Computed values

crystal  space group  system  functional  remark  result  lab value
rhombohedral ordered Al0.5Ga0.5N  No. 166  -  PET-OMAD-S+D3(BJ) (machine-learned potential)  -  volume 8.7 Å³/atom  -
B1 lead telluride  -  (0 0 1) slab, 19.3-Å-thick slab  r2SCAN  -  ionisation energy 4.78 eV  PbTe (Fm-3m): ionisation energy = 5 eV (photoemission threshold)
monoclinic ordered HfGe0.5Si1.5  No. 5  (1 0 0) slab, 4.4-Å-thick slab  PBEsol  -  specific surface energy 1.68 J m-2  -
orthorhombic intermetallic FeCoPt2  No. 47  -  EAM (force field)  -  compression modulus 224 GPa  -
tetragonal ordered In0.2Ga0.8As  No. 82  -  GW (G0W0@PBE)  -  calculated bandgap 0.99 eV  In0.2Ga0.8As (alloy, F-43m): band gap = 1.13 eV (film, 300 K, direct; epitaxial single crystal on (100) GaAs, n = 1e17-1e18 cm-3, electroreflectance)
orthorhombic gallium aluminum nitride (GaAl2N3)  No. 36  point defect C_{N} (next to 2 Al and 2 Ga), 1 of 18 replaced  LDA  -  total spin magnetic moment of the cell 1 μB; maximum spin magnetic moment on a single atom 0.485 μB  -
monoclinic LaAu3SiAl  No. 10  -  r2SCAN  -  calculated bandgap 0.00 eV  -
trigonal AlGaNP  No. 156  (11-20) slab, 7.0-Å-thick slab  PBE  doubtful: it includes the strain energy of another functional's geometry  specific surface energy 0.38 J m-2  -
orthorhombic indium gallium arsenide (InGa2As3)  No. 44  point defect Ge_{As} (next to 3 Ga and 1 In), 1 of 15 replaced  vdW-DF-cx  doubtful: it includes the strain energy of another functional's geometry  substitutional energy 1.01 eV  -
orthorhombic iron diantimonide  No. 58  (0 1 0) slab, 6.5-Å-thick slab  PBE  -  magnetization M 0.48 μ_B/atom  -
monoclinic KO3Cl  No. 11  (0 1 0) slab, 11.2-Å-thick slab  r2SCAN  -  ionisation energy 6.95 eV  -
monoclinic ordered Al0.5In0.5B5As6  No. 8  -  PBEsol  -  density ρ 5.170 g cm⁻³; nearest-neighbor distance averaged over all atoms 2.102 Å; a-axis lattice constant 12.26 Å; lattice parameter b 6.958 Å; unit-cell parameter c 10.56 Å; lattice angle β of the conventional cell 125.0 degrees  -